| crystal | functional | remark | gravimetric density [g/cm3] | elastic modulus [GPa] | average cation CN | mean nearest-neighbour bond distance [Å] | formation energy E_f [eV atom⁻¹] |
|---|---|---|---|---|---|---|---|
| Ta0.62Zn0.38O1.93 glass | r2SCAN+rVV10 | a learned potential made the glass | 7.444 | 92.3 | 5.31 | 1.982 | -2.66 |